First-principles data

| Compound | Symmetry | Case | Theory | Remark | Result |
|---|---|---|---|---|---|
| Sc5Mo2 | C2/m, #12 | - | r2SCAN | - | atomic volume 20.8 A^3/atom |
| MnVO4 | Cmcm, #63 | - | r2SCAN | - | magnetic moment 0.00 μB per atom |
| K2AuSb | Cmcm, #63 | - | G₀W₀@r2SCAN (with r2SCAN's spin-orbit coupling added) | - | minimum vertical band gap from one-shot GW with spin-orbit coupling 1.87 eV; calculated G0W0+SOC direct–fundamental gap difference 0.13 eV |
| La7YSc8O24 | Cm, #8 | (20-1) slab | r2SCAN | - | surface energy γ 1.34 J/m^2 |
| Bi3SbTe2 | P3m1, #156 | - | r2SCAN+rVV10 | - | mass density 8.12 g/cm³; energy relative to competing phases 7 meV/atom; cohesive energy (E_coh) 2.73 eV/atom; Fermi-level density of states 0.05 per eV per atom |
| Mg2HfO4 | C2/m, #12 | (100) slab | r2SCAN | - | ionization energy 6.58 eV |
| Mg4Ag3Sn | R-3m, #166 | (11-20) slab | r2SCAN | - | surface energy γ 0.72 J/m^2 |
| Gd2Ni2Al | Immm, #71 | - | r2SCAN | the magnetic order is undecided | largest atom-resolved magnetic moment 7.14 μB; magnetisation μ0M 0.00 T; Fermi-level spin polarization magnitude 0.00 %; energy change from FM to the most stable non-FM ordering -2 meV per magnetic atom |